DFT results

HSE06 gives triclinic AgInSnTeSe3 (P1, No. 1) a mean nearest-neighbour (NN) distance of selenium for a coordination number of 3 of 2.624 angstrom.